Computed values

When the (114) surface of HfMn2Ga5 (space group I4/mmm) is calculated with r2SCAN meta-GGA, the non-dissociative H2O adsorption energy with the r2SCAN functional is -0.76 eV.

We ran r2SCAN meta-GGA on the (210) orthorhombic TiHfSb surface (space group Pnma) and found that its non-dissociative H2O adsorption energy with the r2SCAN functional is -0.88 eV.